Calculations on the etch step (*Ge)GeCl3 + *Ge-Cl → *Ge + *Ge + GeCl4(g) (GeCl4 leaving, with a neighbour's Cl; once the site has reacted with 2 Cl2) on Si0.5Ge0.5(100)-(2×1), with one Cl on each dimer atom (at a site where one Ge atom starts bonded to Cl at 2.24, Si at 2.38, Si at 2.38, Si at 2.43 Å, 1.22 nm² cell) with transition-state theory on r2SCAN+rVV10 (remark: this method missed its lab check on barriers; a lower path may exist; includes the strain of a crowded layer; one random arrangement of the alloy) yield a log10 of the rate constant of crossing the barrier in s⁻¹ (from an intermediate, 25 °C) of 3.3, a log10 of the rate constant of crossing the barrier in s⁻¹ (from an intermediate, 250 °C) of 7.4 and a log10 of the rate constant of crossing the barrier in s⁻¹ (from an intermediate, 600 °C) of 9.5. With CCSD(T)//ωB97X-D3(BJ), we obtain for the CClBrI⁻ + I dissociation channel of electron attachment to an isolated CClBrI2 molecule (remark: not checked against measurements) a thermochemical threshold energy at 0 K of -0.72 eV. With r²SCAN, we obtain for an O atom (bonded to 2 Ga and 1 Zn; 2.44 Å from the defect) at an O vacancy holding one H (charge -1; as H on metal; the missing O was bonded to 2 In and 2 Zn; nearest metals In at 1.7 Å, Zn at 1.8 Å, In at 2.1 Å, Zn at 2.3 Å and Ga at 3.4 Å) in low-density amorphous structure of InGaZnO4 at 5.24 grams per cubic centimetre (remark: such values missed their lab check; a learned potential made the glass; it may ionize in a larger cell; metals trap two of the electrons, and in HSE06 such forms are almost never as stable as charge +1) a quadrupole coupling C_Q of ¹⁷O of 6.01 MHz and a field-gradient asymmetry η of 0.39. With B2GP-PLYP-D3(BJ)//ωB97X-D3(BJ), we obtain for the gas-phase dissociative ionization e⁻ + TeI3 → TeI2 + I⁺ + 2 e⁻ (remark: not checked against measurements) a thermochemical threshold energy at 0 K of 10.92 eV. Calculations on polar o-Hf0.5Zr0.5O2 with 6.25% of the cations replaced by Gd and 1.56% of the O sites left vacant as compensation (clamped to the polar phase's (001) plane at 0% biaxial strain, in its own lowest orientation, one quasi-random Hf15Zr15Gd2O63 cell) with r²SCAN (remark: not checked against measurements) yield an energy relative to the polar Pca21 film of 0.0 meV per formula unit. Calculations on aqueous Si-Cl bond breaking on post-halogen-etch Si (Si(SiH3)3-Cl cluster) with HF as the attacking species (3 further explicit waters, etchant at 1 mol/L, associative path) with PBE0-D3(BJ)/SMD//B3LYP-D4 (remark: this method missed its lab check; the change with temperature is unreliable; rough, as its top isn't a saddle; a lower path may exist) yield a log10 of the Eyring rate per bond in s⁻¹ (80 °C, 1 mol/L of etchant) of 1.3. Calculations on Ru(10-11) with adsorbed Al(CH3)3 with RPBE//rev-vdW-DF2 (remark: the same calculation in rev-vdW-DF2 missed its lab check on binding energies; some starts fell apart, so it may be short-lived) yield a harmonic free energy of adsorption at 10 Pa (200 °C) of 0.31 eV, a harmonic free energy of adsorption at 10 Pa (300 °C) of 0.59 eV and a harmonic free energy of adsorption at 10 Pa (400 °C) of 0.87 eV. Calculations on SrZnSb2 in Pnma (r2SCAN structure, axes b < c < a) with PBEsol (remark: without dispersion, so weakly bound layers or chains may lie too far apart; its Fermi surface is small, so slight doping could change this greatly) yield a mean Fermi velocity of 5.57 ×10⁵ m/s. Calculations on a shorted capacitor of monoclinic (P21/c) HfO2 (001) between Si-ended CoSi2(001) electrodes (8 cation planes thick, clamped to the polar phase's lattice, twofold axis a along the polar phase's long axis, fluorite-type CoSi2 strained to fit the film, abrupt single-domain model) with RPBE on r2SCAN+rVV10 geometries (remark: not checked against measurements; the electrode is strained by up to 5.6%) yield an energy relative to the same capacitor with a polar film of -76 meV per formula unit and a part of the energy relative to the polar capacitor that comes from the two interfaces and the field of 0.01 J/m². Calculations on AlF3* → AlF2* + F* on Al/Ir-terminated IrAl(110) with harmonic transition-state theory on optB88-vdW//rev-vdW-DF2 (remark: the same calculation in rev-vdW-DF2 missed its lab check on barriers) yield a log10 of the forward rate constant in s⁻¹ (200 °C) of 5.1, a log10 of the forward rate constant in s⁻¹ (300 °C) of 6.5, a log10 of the forward rate constant in s⁻¹ (400 °C) of 7.5, a log10 of the backward rate constant in s⁻¹ (300 °C, per site at unit coverages) of 11.6 and a log10 of the reaction probability per collision from the gas (300 °C) of 0.0. With harmonic transition-state theory on rev-vdW-DF2, we obtain for the reaction Hhfac* → hfac* + H* on Rh(111) (Hhfac: hexafluoroacetylacetone (enol), hfac: hexafluoroacetylacetonate) (remark: this method missed its lab check on barriers) a log10 of the forward rate constant in s⁻¹ (200 °C) of 6.0, a log10 of the forward rate constant in s⁻¹ (300 °C) of 7.3, a log10 of the forward rate constant in s⁻¹ (400 °C) of 8.2, a log10 of the backward rate constant in s⁻¹ (300 °C, per site at unit coverages) of 5.3 and a log10 of the reaction probability per collision from the gas (300 °C) of 0.0. Calculations on the gas-phase dissociation GeH2MeCl → GeH2Me + Cl with B2GP-PLYP-D3(BJ)//ωB97X-D3(BJ) (remark: not checked against measurements) yield a bond dissociation energy at 0 K of 4.23 eV. With r2SCAN on r2SCAN+rVV10 geometries, we obtain for a surface O atom (bonded to 4 Al; 0.1 Å below the adsorbate-free surface's top heavy atom) beside the adsorbed product of the step MoCl5 → MoCl4* + Cl* on Al2O3(0001) (α phase, clean surface) (coverage 0.73 per nm²) (remark: the product may have lower forms) a Bader charge of O (ground state) of -1.69 e and a Bader charge of O (with the core hole, counting its charge) of -0.97 e. Calculations on substitutional Mn (Ir site) at the 1/2⟨110⟩ dislocation of 60° character in iridium in Fm-3m (Burgers vector 1/2⟨110⟩, line along ⟨110⟩, glide plane (111), one defect per 8.1 Å of line) with RPBE on PBEsol geometries (remark: the same calculation in r2SCAN missed its lab check in other metals) yield a binding energy to the dislocation (positive if they attract) of 0.29 eV. Calculations on the (4 3 -1) face of moly disilicide (C11b structure, unreconstructed, vicinal to (110), lowest-energy edge termination in PBEsol at midway chemical potentials, whose least coordinated atom is Si with 5 neighbours, stoichiometric) with LDA on rescaled PBEsol geometries (remark: not checked against measurements) yield a work function of 4.51 eV. With r²SCAN, we obtain for an interstitial Na atom in ferroelectric lithium metatantalate a distance from the Na atom to its nearest neighbour, O (charge 0) of 2.08 Å. Calculations on a surface Pt atom (bonded to 9 Pt, and to C of the adsorbate; 0.1 Å above the adsorbate-free surface's top heavy atom; one of 5 alike) beside the adsorbed product of the step Mo(CO)6 → Mo(CO)5* + CO* on adsorbate-free Pt(111) (coverage 0.94 per nm²) with RPBE ΔSCF on r2SCAN+rVV10 geometries (remark: its lab check passed, but had no case like this; the program warned about the relaxation's electronic state; the product may have lower forms) yield a core-level Pt 4f7/2 binding energy (from the Fermi level, calibrated to one measured line) of 71.15 eV and a core-level Pt 4f7/2 binding-energy shift (relative to the substrate's own line) of 0.08 eV. Calculations on the gas-phase fragmentation of OsOF4⁺ to O⁺ and neutral OsF4 with ωB97M-V//ωB97X-D3(BJ) (remark: not checked against measurements; far from the other functionals; a ground state's spin is unsure) yield a dissociation energy at 0 K of 7.16 eV. Calculations on the gas-phase dissociative electron attachment e⁻ + IrCp(CO)(PH3) → Ir(CO)(PH3)⁻ + Cp with r2SCAN-D4//ωB97X-D3(BJ) (remark: not checked against measurements) yield a thermochemical threshold energy at 0 K of 2.45 eV. Calculations on a C atom (in CH5InN; bonded to 3 H and In) of the adsorbed product of the step N-InMe2* + NH3 → N-InMe(NH2)* + CH4 (earlier: InMe3 binds at N-H and loses Me as CH4) on NH2- and NH-covered beta-phase Si3N4(0001) (6.0 and 6.0 per nm², respectively) (coverage 0.67 per nm²) with PBEsol ΔSCF on r2SCAN+rVV10 geometries (remark: its lab check passed, but had no case like this; the product may have lower forms) yield a core-level C 1s binding energy (from the vacuum level of the adsorbate-free surface, calibrated to one measured line) of 287.84 eV. With CCSD(T)//ωB97X-D3(BJ), we obtain for the electron-induced dipolar dissociation of gaseous SiOFBr into Br⁻ and SiOF⁺ (remark: not checked against measurements) a thermochemical threshold energy at 0 K of 10.41 eV. Calculations on a substitutional B impurity at the Ga site in monoclinic gallium sesquioxide (on the 4i site with 4 O neighbours at a mean 1.85 Å) with DD-RSH-CAM (remark: the host's gap may be too wide) yield a transition level above valence band (+1/0) of 2.25 eV and a transition level below conduction band (+1/0) of 3.50 eV. Calculations on gaseous Ir(Me-amd) (name: (N,N'-dimethylacetamidinato)iridium) with ωB97M-V//ωB97X-D3(BJ) (remark: not checked against measurements) yield a vertical ionization energy of 6.08 eV, an adiabatic ionization energy of 6.01 eV, a vertical electron affinity of 0.12 eV, an adiabatic electron affinity (the anion is rearranged) of 0.84 eV and an anion vertical detachment energy (the anion is rearranged) of 1.34 eV. With HSE06 (relaxed in HSE06), we obtain for F_i in a-In-Ga-Zn-O (In:Ga:Zn = 5:1:3) (at a site where it rests at charge -1 as a fluoride ion, with F bonded to In at 2.16 Å, In at 2.23 Å, Zn at 2.30 Å, Fermi level at the conduction band minimum, against ½F2) (remark: a learned potential made the glass; not checked against measurements; one site in one model) a formation energy (charge -1) of -3.16 eV. With PBEsol ΔSCF on r2SCAN+rVV10 geometries, we obtain for a C atom (bonded to 3 H and P; one of 3 alike) of intact adsorbed PMe3 on adsorbate-free Cu(111) (coverage 1.14 per nm²) (remark: not checked against measurements; the hole is probably overscreened in this small cell) a core-level C 1s binding-energy shift (relative to C bonded to 3 H and P in gaseous PMe3, after adding the adsorbate-free surface's work function) of -0.56 eV. With rev-vdW-DF2//r2SCAN+rVV10, we obtain for the reaction [C4H10N]* + MoO2Cl2 → Cl* + [C4H10N]MoO2Cl* at a full inhibitor layer of butylamine (bound by BuNH2 → C4H10N* + ½ H2; 5.9 per nm²), less one molecule per cell, on clean molybdenum (110) surface (1.54 nm² cell) (remark: not checked against measurements; other bonds change too) a reaction energy (from the separated reactants to the adsorbed products) of -3.92 eV and a reaction energy (from the separated reactants to the separated products) of -0.16 eV. Calculations on Zr5AgPb3 in P6_3/mcm (r2SCAN structure) with HSE06 + Boltzmann transport with a constant mean free path (remark: the same calculation in r2SCAN missed its lab check; the mean Hall coefficient's sign depends on the scattering that is assumed; so anisotropic that a polycrystal's value can lie far from the mean) yield an ordinary weak-field Hall coefficient at 295 K (negative if electron-like) (field along a) of 0.365 ×10⁻¹⁰ m³/C, an ordinary weak-field Hall coefficient at 295 K (negative if electron-like) (field along c) of 0.212 ×10⁻¹⁰ m³/C and an ordinary weak-field Hall coefficient at 295 K (negative if electron-like) (averaged over directions) of 0.314 ×10⁻¹⁰ m³/C. Calculations on aluminium nitride in P6_3mc (wurtzite structure, under a constant hydrostatic tension of 2 GPa, in tension along [0001], other stresses relaxed, stress and strain counted from the hydrostatic state) with r²SCAN yield a transverse strain (perpendicular to the load and to [2-1-10], at 15% tensile strain) of -1.2 %, a transverse strain (perpendicular to the load and to [2-1-10], at 16.2% tensile strain) of -1.1 % and a transverse strain (perpendicular to the load and to [2-1-10], at 17.5% tensile strain) of -1.1 %. Calculations on the bound H–vacancy pair, with the vacancy on the C site, in tungsten hemicarbide in P-31m (the lowest of the inequivalent C sites) with PBEsol on rescaled r2SCAN geometries (remark: not checked against measurements) yield a log10 of the vacancies per host atom needed to trap half of the H (100 °C) of -6.6, a log10 of the vacancies per host atom needed to trap half of the H (400 °C) of -3.6 and a log10 of the vacancies per host atom needed to trap half of the H (800 °C) of -2.2. Calculations on polar orthorhombic HfO2 whose cation sites are 12.5% Gd and 6.25% Ge, with 3.12% of the O sites vacant to compensate (stress-free, one quasi-random Hf26Gd4Ge2O62 cell) with r²SCAN (remark: not checked against measurements) yield a lattice constant a of 5.256 Å, a lattice constant b of 5.096 Å and a lattice constant c of 5.115 Å. Calculations on perovskite-structured BaTiO3 ((111) film clamped to the lattice of SrRuO3, space group R3m, pseudocubic axes a ≤ b ≤ c) with PBEsol on r2SCAN+rVV10 geometries (remark: this method missed its lab check) yield an optical permittivity along a of 6.21, an optical permittivity along b of 6.21 and an optical permittivity along c of 6.23. Calculations on adsorbed CH on the Al-terminated (001) surface of θ-CuAl2 (1.46 nm² cell) with RPBE//rev-vdW-DF2 (remark: not checked against measurements) yield a mean formation energy per adsorbate (0.7 per nm², against CH4(g) and H2(g)) of 0.98 eV.